First-principles data

formula & case & functional & shortest bond length from Hg to the ligand's carboxyl O [Å] & longest bond length from Hg to the ligand's carboxyl O [Å] & shortest bond length from Hg to water [Å] & longest bond length from Hg to water [Å] \\
\hline
aqueous [Hg(C2H3O2)(H2O)3]⁺ & roughly trigonal bipyramidal, singlet, ligand bound by 2 carboxyl O; ligand, in any protonation state: acetate & B3LYP-D4/C-PCM with no outer waters & 2.142 & 2.787 & 2.318 & 2.399 \\